DFT results

tetragonal HgGeSb2(110) (I-42d), 6.7 Å film / GAM / work function 4.6 eV
MnCuGa, slab model of the (11-20) surface, about 8 Å thick, with Li for the outermost Cu / DFT-PBEsol / work function 3.9 eV
Y6Sb5Se (C2/m), (010) surface, 19.2 Å film / HSE03 / work function 3.9 eV
tetragonal Sc2Rh4Pt2B(101) (I4/mmm), 4.6 Å film / DFT-PBEsol / work function 4.9 eV
tetragonal Co3Ag2Cu2(100) (I4mm), 6.6 Å film / DFT-PBEsol / work function 4.5 eV
Fe4PtNi, slab model of the (110) surface, about 8 Å thick (on the ordered crystal's own axes) / HSEsol / work function 4.9 eV
Na2IrO4 (C2/m), (001) surface, 5.2 Å film / TASK / work function 4.2 eV
Mn4AlSnC2 (P-6m2), (11-20) surface, 4.4 Å film / DFT-r2SCAN (remark: not the ground state; doubtful) / work function 4.2 eV